Formula	Space group	Functional	Remark	Formation energy [eV/atom]
tetragonal CaSiN₂	I-42d	LDA	-	-1.60
MgCd2HgTe4	P2/m	rVV10	doubtful: it includes the strain energy of another functional's geometry	-0.27
trigonal HgMg₂S₂Te	P3m1	PET-MAD-S 1.6 (machine-learned potential)	-	-1.03
trigonal MgBeZn₂O₄ (magnesium beryllium zinc oxide)	P3m1	MS1	-	-2.00
MnFeZn2	Fm-3m	HSE06	-	0.01
rhombohedral ordered Cd₀.₂₅Hg₀.₂₅Zn₀.₅S	R3m	PBEsol	-	-0.59
NaMg2InS4	I-42m	r²SCAN+D3(BJ)	doubtful: it includes the strain energy of another functional's geometry	-1.41
hexagonal ordered Hf₀.₅Ti₀.₅B₂	P6/mmm	LDA	-	-1.13
Al3P2As	I-4m2	r2SCAN	-	-0.70
tetragonal MnFeO₂ (manganese iron oxide)	P4/mmm	HSE06	doubtful: it includes the strain energy of another functional's geometry	-1.29
rhombohedral Ba₂AgAs (barium silver arsenide)	R3m	TPSS	doubtful: it includes the strain energy of another functional's geometry	-0.68
monoclinic AgCuIn₂S₂Te₂	C2	r2SCAN	-	-0.46
rhombohedral In₃BAsSb₃	R3m	r2SCAN	-	0.06
trigonal VTa₄HfC₆ (vanadium tantalum hafnium carbide)	P-3m1	LDA	doubtful: it includes the strain energy of another functional's geometry	-0.70
rhombohedral Mg₂Pb₃S₃Se₂	R-3m	r2SCAN	-	-0.99
trigonal CdHg₅S₂Te₄	P3m1	N12	-	-0.13
monoclinic YIn₂GaN₄ (yttrium indium gallium nitride)	Pm	HSE06	-	-0.45
rhombohedral HgInSbSe	R3m	PET-OMAD-S (machine-learned potential)	-	-0.16
tetragonal MgSc₂Se₄ (magnesium scandium selenide)	I-42m	GAM	-	-0.99
trigonal CdZn₅S₄Se₂	P3m1	r2SCAN	-	-0.90
tetragonal Hf₄GaP (hafnium gallium phosphide)	I422	r²SCAN+D3(BJ)	-	-0.86
tetragonal AgAlGeS₄	I-4	PBEsol	-	-0.59
hexagonal Cd₂MgS₃ (cadmium magnesium sulfide)	P6₃mc	PET-MAD-S 1.6 (machine-learned potential)	-	-1.11
CaGaSiN	P4/nmm	r2SCAN	-	-0.61
ScRh2PtB	P4/mmm	PBEsol	-	-0.81
trigonal Sn₂Ge₉Si	P3m1	HSE06	-	0.06
cubic TiPdNiSi (titanium palladium nickel silicide)	F-43m	BLYP	doubtful: it includes the strain energy of another functional's geometry	-0.41
Rb2HfCl6	R-3	MACE-MPA-0 (machine-learned potential)	-	-2.13
trigonal ordered Hf₀.₅Ti₀.₅SeTe	P-3m1	r²SCAN+D3(BJ)	-	-1.09
MgBeSe2	I-42d	PBEsol	-	-0.97
triclinic In₃Ga₂AlP₂As₄	P1	SCAN+rVV10	-	-0.36
tetragonal intermetallic NbCu₃	I4/mmm	r2SCAN	-	0.10